formula, space group, case, method, remark, result
CoRuSi₄, R3̄m, at 10 GPa, DFT-PBEsol, -, density of states within about 0.2 eV of the Fermi energy 0.340 states/eV per atom
Ba₂InNbO₆ (barium indium niobate), P4/mmm, -1% biaxial strain in the (001) plane, SevenNet-l3i5 (machine-learned potential), -, E_strained − E_unstrained 2.720 meV per atom; mean in-plane normal stress in the tension-positive convention -2.947 GPa
CdZn5Se6, P3m1, -, DFT-PBEsol, -, lowest Γ-point phonon frequency excluding acoustic modes (imaginary reported as negative) 26.90 cm^-1
GaScGeSiO₇, P1, -2% biaxial strain in the (001) plane, DFT-PBEsol, doubtful, orientationally averaged effective hole mass (harmonic average) 1.705 m₀